Simulation summary

formula & space group & case & functional & ionization potential [eV] \\
\hline
hexagonal CsZnAs(11-20) surface & P-6m2 & 8.4 Å thick film & HSE06 & 3.60 \\
AlGeTe3 & - & neutral Te vacancy in a sheet, 40-atom cell & PBEsol & 5.27 \\